DFT results

At the r2SCAN ΔSCF on r2SCAN+rVV10 geometries level, a surface Ru atom (bonded to 6 Al and 4 Ru, and to 2 C of the adsorbate; 0.2 Å above the adsorbate-free surface's top heavy atom) beside intact adsorbed C2H4 on clean RuAl(110) (coverage 1.00 × 10¹⁴ cm⁻²) (remark: its lab check passed, but had no case like this) shows a XPS chemical shift of Ru 3d5/2 from the substrate component of 0.37 eV, a ΔBE_initial(Ru 3d5/2) vs. substrate peak of 0.43 eV and a final-state component of the Ru 3d5/2 CLS (referenced to the substrate line) of -0.06 eV.
According to r2SCAN + harmonic transition-state theory, an O vacancy near the interface of amorphous HfO2 on amorphous InGa3Zn2O8 (0.1 Å into the amorphous HfO2 from interface 2, total charge +1, reaction: H in the O vacancy → the vacancy + H on a nearby anion) (remark: one path at one site in one model; only H's modes are counted; no tunnelling; not checked against measurements) has a KIE (kH/kD) of the forward reaction at 125 °C of 1.5 and a KIE (kH/kD) of the forward reaction at 400 °C of 1.4.
According to RPBE//rev-vdW-DF2, NbI2* → NbI* + I* on the Si-terminated NbSi2(10-12) surface (remark: the surface itself rearranges; the top lies below the separated reactants or products) has a forward barrier Ea,fwd, referenced to the adsorbed reactant of -0.06 eV.
At the scalar-relativistic PBE0 level, the Cu–As pair (neutral atoms, isolated) (lowest electronic state found, unrestricted calculation) (remark: unlike r2SCAN's) shows a N↑ − N↓ at 0.45 Å separation of 2.
At the ωB97M-V//r2SCAN+rVV10 level, the reaction In(CH3)2* → InCH3* + CH3* (decomposition of an adsorbed fragment; the group's CH3 moves to a surface Ga atom that is three or more bonds from its site, and its In atom bonds to a surface N atom that is two bonds from its site) at two bonded surface atoms (Ga-H and N-In(CH3)2) on otherwise bare GaN(10-10) (surface cell area 1.32 nm²) (remark: not checked against measurements; the surface rearranged as it relaxed) shows an E_rxn of -0.19 eV and a ΔE_rxn, product at the best site found of -0.64 eV.
According to ωB97M-V without VV10//ωB97X-D3(BJ), gaseous SbH2(tBu) (name: (tert-butyl)dihydridoantimony) (remark: not checked against measurements) has a mean static electronic polarisability of 14.4 Å³.
At the r2SCAN+rVV10 level, the reaction Si-O + H2O → Si-OH + H-O of one molecule with one Si-O bond in fluorosilicate glass (SiOF) with 7% F (modelled as Si36F8O68) (at one 1.62 Å bond picked as typical, with the attacked Si bonded to 4 O, and the leaving O to 2 Si at an angle of 150° to the bond, with the molecule beside it, before it reacts) (remark: the glass is a bond-switching model) shows a separation between the Si under attack and the departing O of 1.62 angstrom, a Si–O_mol distance at the attacked Si of 3.70 angstrom, a distance d(O–H) between the molecule's O and the H being transferred of 0.97 angstrom and an interatomic distance between the departing O and the migrating H of 3.88 angstrom.
At the optB88-vdW//rev-vdW-DF2 level, the bond-breaking step that turns adsorbed SiI2 into adsorbed SiI plus iodine adatom on Co/Si-terminated CoSi(100) (remark: not checked against measurements) shows a reaction energy with each species adsorbed separately of 0.02 eV.
According to HSE06 on r2SCAN geometries, a periodically ordered alloy containing 1 Te_Si per 16 Si lattice sites in Si in Fd-3m (cell formula Si15Te, SG F-43m, charge 0, shear plane (111), shear direction [11-2], other σij = 0) (remark: on a coarse k-mesh that may miss the band edges) has an energy gap Eg at the strain where the r2SCAN stress is largest (top of the filled states to bottom of the empty states, vanishing if the solute adds free electrons or holes) of 0.00 eV.
At the ωB97M-V//PBE0-D3(BJ) level, the gas-phase reaction B(OiPr)3 + NH3 → B(NH2)(OiPr)2 + iPrOH (remark: not checked against measurements; the barrier from the reactants' complex may be much higher) shows an enthalpy of activation at 298 K (one step, relative to separated reactants) of 106.8 kJ/mol, a single-step Gibbs energy of the transition state relative to separated reactants at 298 K and 1 bar of 154 kJ/mol, a single-step Gibbs energy of the transition state relative to separated reactants at 500 K and 1 bar of 186 kJ/mol and a single-step Gibbs energy of the transition state relative to separated reactants at 700 K and 1 bar of 217 kJ/mol.
At the r2SCAN on r2SCAN+rVV10 geometries level, one Ne atom in organosilicate glass (SiCOH) with CH3/Si = 1/3 (Si30C10O55H30 model) (at the bottleneck of one cell, in a ring of 13 Si and 13 O atoms, centered 1.55 Å from the nearest atom of the unperturbed glass, shortest contact Ne–H 2.25 Å) (remark: not checked against measurements; the glass is a bond-switching model) shows an activation energy for permeation, from the gas phase to the top of the easiest path through the glass of 0.24 eV and a bottleneck energy of the easiest diffusion path through the glass, relative to the most stable site of 0.30 eV.
According to r2SCAN+rVV10, a free-standing (110) film of 8 cation layers cut from zinc blende (F-43m) ZnO (indices based on a 4.5 × 4.5 × 4.5 Å unit cell, bare surfaces) (remark: not checked against measurements) has a mean effective coordination number CN_eff for cation plane 1 from the top surface and its counterpart from the bottom surface of 2.9, a mean effective coordination number CN_eff for cation plane 2 from the top surface and its counterpart from the bottom surface of 4.0, a mean effective coordination number CN_eff for cation plane 3 from the top surface and its counterpart from the bottom surface of 4.0 and a mean effective coordination number CN_eff for cation plane 4 from the top surface and its counterpart from the bottom surface of 4.0.
According to RPBE//r2SCAN+rVV10, the etch step *CuF + *F → CuF2(g) (the Cu is an adatom, and takes F from the terrace) on Cu(100) with 8.9 F per nm² on its terrace (1.01 nm² cell) (remark: not checked against measurements; the open-shell product is less sure) has an overall reaction energy to the desorbed products of 0.72 eV and a desorption energy (E_des) of the gas-phase product of 1.52 eV.
According to r²SCAN, a Zn atom (bonded to 4 O; 3.01 Å from the defect) at interstitial H (charge +1; as a hydroxyl; nearest metals Zn at 2.5 Å, In at 2.6 Å, In at 2.6 Å, Zn at 2.6 Å and Zn at 2.9 Å) in amorphous oxide of In and Zn in the atomic ratio 1:1 (remark: not checked against measurements; a learned potential made the glass; includes a lasting rearrangement of the glass; without the cell's charged background, about 0.2 eV higher per unit of positive charge; with the core hole its sign may differ) has an initial-state Zn 1s binding energy relative to the average for zinc in the defect-free film of 0.07 eV and an initial-state Zn 1s core-level binding energy shift relative to the same atom in the defect-free structure of -0.03 eV.
According to HISS, an As dangling bond (backed by one Al, one Ga and one In) near the interface of Al2O3 on As-terminated In0.5Ga0.5As(001) (1.0 Å into the In0.5Ga0.5As from interface 2, the lower As-terminated (001) face of In0.5Ga0.5As against Al2O3, total charge 0, reaction: As-H + H2O → As-OH + H2) (remark: one path at one site in one model; an end point may not be fully relaxed; the path dips below its start; not checked against measurements) has a ΔE_rxn of 1.25 eV.
At the transition-state theory on rev-vdW-DF2//r2SCAN+rVV10 level, MoCl5 adsorbed on a full inhibitor layer of methanesulfonic acid (bound by MeSO3H + OH* → CH3SO3* + H2O; 3.4 per nm²) on amorphous SiO2 with 4.1 OH per nm² (1.45 nm² cell, gas at 10 Pa) (remark: not checked against measurements; one patch of a glass that a learned potential made; the slab has a lower form; with estimated vibrations) shows a log10 of the equilibrium site occupancy (fraction of sites) by the intact molecule at 400 °C, neglecting reactions of -9.4.
At the HSE06 on r2SCAN geometries level, a Ga atom (bonded to 4 O; 3.67 Å from the defect) at interstitial H (charge +1; as a hydroxyl; nearest metals Ga at 2.4 Å, In at 2.6 Å, In at 2.6 Å, Zn at 2.7 Å and Zn at 2.9 Å) in amorphous multicomponent oxide with In, Ga and Zn cations in a mole ratio of 1:3:6 (remark: such values missed their lab check; a learned potential made the glass) shows a ⁷¹Ga quadrupole coupling constant (C_Q) of 25.2 MHz.
According to RPBE//rev-vdW-DF2, Rh(211) with adsorbed CHCHCHCCCHO (remark: the same calculation in rev-vdW-DF2 missed its lab check) has an E_f [CH4(g)/H2O(g)/H2(g) reference] of 8.66 eV.
According to transition-state theory on r2SCAN+rVV10, the reaction [C4H9O3P]H* + MoF6 → [C4H9O3P]MoF5* + HF at a full inhibitor layer of butylphosphonic acid (bound by BuPO3H2 + OH* → PC4H10O3* + H2O; 5.4 per nm²), less one molecule per cell, on OH-terminated amorphous Al2O3 (7.2 OH nm⁻²) (surface cell area 1.11 nm², p = 10 Pa) (remark: not checked against measurements; from a constrained structure, not a true saddle; one patch of a glass that a learned potential made; the reference layer relaxed to a lower form; the slab has a lower form; with estimated vibrations) has an Arrhenius Ea of the reaction from the adsorbed state at 400 °C of 0.62 eV, a log10 of the frequency factor for reaction of the adsorbed molecule in s⁻¹ at 400 °C of 9.8, a log10 of the surface reaction rate constant relative to the adsorbed state, k in s⁻¹, T = 400 °C of 5.2 and a log10 of the reactive sticking probability at 400 °C of -3.9.
At the r2SCAN-D4/SMD//B3LYP-D4 level, the aqueous cleavage of the Hf-N bond of Hf(OH)3-NHHf(OH)3 (a cluster model of the oxidised surface of a nitride of Hf) by H3PO4 (3 further explicit waters, etchant at 1 mol/L, a path on which the metal first binds the new group) (remark: this method missed its lab check; the change with temperature is unreliable; rough, as its top isn't a saddle; the metal has fewer neighbors than in many solids, so may react far more easily than its film; the metal may hold too few waters; ωB97M-V's barriers on metals are below measured ones; forms with a further bridge, which can be much lower, were left out) shows a log₁₀(k_TST/s⁻¹) per bond (80 °C, [etchant] = 1 M) of 3.2 and a log₁₀(k_TST/s⁻¹) per bond (160 °C, [etchant] = 1 M) of 5.0.
At the harmonic transition-state theory on r2SCAN+rVV10//rev-vdW-DF2 level, the elementary step Ni(cyclo[C(CHCH3)CHCHCHCH])* → Ni* + cyclo[C(CHCH3)CHCHCHCH]* over NiAl(110) with mixed Al/Ni termination (remark: the same calculation in rev-vdW-DF2 missed its lab check on barriers; DFT didn't follow the whole path) shows a log₁₀ of the forward rate constant kf (s⁻¹) at 200 °C of -1.9, a log₁₀ of the forward rate constant kf (s⁻¹) at 300 °C of 0.7, a log₁₀ of the forward rate constant kf (s⁻¹) at 400 °C of 2.6 and a log10 of the reverse rate constant in s⁻¹ at 300 °C, per site at unit coverages of 9.8.
At the r2SCAN+rVV10//rev-vdW-DF2 level, NiCp(NO) adsorbed on Ni(111) (remark: the same calculation in rev-vdW-DF2 missed its lab check on binding energies) shows a harmonic Gibbs free energy of adsorption at 10 Pa and 200 °C of -1.26 eV, a harmonic Gibbs free energy of adsorption at 10 Pa and 300 °C of -0.99 eV and a harmonic Gibbs free energy of adsorption at 10 Pa and 400 °C of -0.73 eV.
According to transition-state theory on PBE0-D3(BJ), the gas-phase reaction SnH3(nPr) → SnH4 + propene (remark: not checked against measurements) has a log10 of the HPL rate constant k∞ in s⁻¹ at 200 °C of -22.3, a log10 of the HPL rate constant k∞ in s⁻¹ at 300 °C of -16.0 and a log10 of the HPL rate constant k∞ in s⁻¹ at 400 °C of -11.6.
At the r²SCAN level, a free-standing 0.31 nm thick (010) film of RhSi in Pnma (2 atomic layers, 300 K, current along [001]) (remark: not checked against measurements; very sensitive to the Fermi level) shows a ballistic conductance normalised to width of 1.89 G₀/nm, a specific ballistic conductance Gb/A of 0.473 ×10¹⁵ S/m², a ballistic conductance per unit area normalised by its bulk value of 1.98 and a relative conductivity σ/σ_bulk (constant-τ approximation, same τ for both) of 1.92.
At the r2SCAN with semicore states level, a Zn atom (bonded to 4 O at 1.94 to 2.02 Å) in amorphous multicomponent oxide with In, Ga and Zn cations in a mole ratio of 1:2:1 (defect-free, melt-quenched sample 3) (remark: such values missed their lab check; a learned potential made the glass; the sign means little, as η is near 1) shows an electric quadrupole interaction constant C_Q(⁶⁷Zn) of -16.7 MHz.
At the ωB97M-V/SMD//B3LYP-D4 with no outer waters level, [Hg(NH3)(H2O)5]²⁺(aq) (distorted coordination octahedron, total spin 0) shows an IAO net charge q(Hg) of 1.47 e, an intrinsic atomic orbital charge on the ammonia ligand of 0.24 e, an average net charge per water ligand from IAO population analysis of 0.06 e and an IAO charge on the most positive H of 0.440 e.
According to transition-state theory on optB88-vdW//r2SCAN+rVV10, the reaction N-H* + HfCp(NMe2)3 → N-Hf(C5H5)(NMe2)2* + HNMe2 (HfCp(NMe2)3 = (cyclopentadienyl)tris(dimethylamido)hafnium) at a full inhibitor layer of benzotriazole (bound by benzotriazole + NH2* → C6H4N3* + NH3; 3.4 per nm²), less one molecule per cell, on a-Si3N4 surface bearing 4.3 NH2 groups and 4.3 NH groups per nm² (surface cell area 1.16 nm², p = 10 Pa) (remark: not checked against measurements; its edge-sharing tetrahedra may be unusually reactive; one patch of a glass that a learned potential made; the slab has a lower form; with estimated vibrations) has an Arrhenius Ea of the reaction from the adsorbed state at 250 °C of 1.64 eV, a log10 of the surface reaction rate constant relative to the adsorbed state, k in s⁻¹, T = 250 °C of -6.9, a decadic logarithm of the reverse reaction rate constant, k in s⁻¹, at 250 °C of 10.5 and a log10 of the reactive sticking probability at 250 °C of -15.1.
At the RPBE + transition-state theory with r2SCAN vibrations level, a single Al adatom on the mixed Al/Lu-terminated (111) surface of L1_2-Al3Lu (ideal bulk termination) (remark: the same calculation in r2SCAN missed its lab check on pure metals' adatoms; this ideal face wouldn't be stable in equilibrium) shows a common logarithm of the diffusion coefficient of the individual defect in cm²/s at 300 °C of -7.6.
According to harmonic transition-state theory on rev-vdW-DF2, CH3CHCH* → CH3CHC* + H* on the Al-terminated Al3Ti(110) surface (remark: this method missed its lab check on barriers) has a log₁₀ of the forward rate constant kf (s⁻¹) at 200 °C of 10.2, a log₁₀ of the forward rate constant kf (s⁻¹) at 300 °C of 10.7, a log₁₀ of the forward rate constant kf (s⁻¹) at 400 °C of 11.1 and a log10 of the reverse rate constant in s⁻¹ at 300 °C, per site at unit coverages of 10.7.
According to LDA on r2SCAN+rVV10 geometries, a shorted capacitor of wurtzite Al0.67Sc0.33N (0001) on Pt(111) and under Al(111) (8 cation planes thick, ordered alloy with zigzag chains of the rarer cation, fcc Pt and fcc Al strained to fit the film, abrupt single-domain model) (remark: not checked against measurements; an electrode reconstructed; such voltages were far off in lab checks, mostly with the wrong sign) has a (φn^top − φn^bottom)/e at zero displacement field of -0.89 V.
At the HSE06 level, monoclinic ZrO2 in P21/c (threefold O site) shows a smallest eigenvalue of the on-site force-constant matrix of O of 5.0 eV/Å², an on-site IFC of O (intermediate axis) of 13.0 eV/Å² and a largest eigenvalue of the on-site force-constant matrix of O of 23.8 eV/Å².
According to scalar-relativistic MP2, the Pd–W pair (neutral atoms, isolated) (lowest electronic state found, relative to the separated-atom limit) (remark: not checked against measurements; lacks spin-orbit coupling, which matters here) has a pair potential V(r) at r = 1.8 Å of 1.271 eV and a pair potential V(r) at r = 2 Å of -0.940 eV.